DFT results

an O vacancy with added H near the interface of amorphous HfO2 on amorphous Al2O3, 0.9 Å into the amorphous Al2O3 from interface 1 by TASK (remark: one site in one model; a metastable level in HSE06; the passivant doesn't stay bonded at the defect; a nearby site is lower; a lower state of another sort isn't counted; includes a wider rearrangement of the stack; its depth differs with its charge; the same calculation in HSE06 missed its lab check) => thermodynamic transition level ε(+3/+2) relative to the valence band maximum of amorphous HfO2 3.63 eV
a regular Si atom (as a self-trapping site) near the interface of amorphous HfO2 on amorphous SiO2, 2.9 Å into the amorphous SiO2 from interface 1, at a site bonded to 4 O by HSE06 hybrid DFT (remark: one site in one model; one charge is only metastable; this method missed its lab check) => thermodynamic transition level ε(0/-1) relative to the valence band maximum of amorphous HfO2 6.28 eV, Ec − E(0/-1), amorphous HfO2 -0.73 eV, thermodynamic transition level ε(0/-1) relative to the valence band maximum of amorphous SiO2 7.08 eV, Ec − E(0/-1), amorphous SiO2 0.39 eV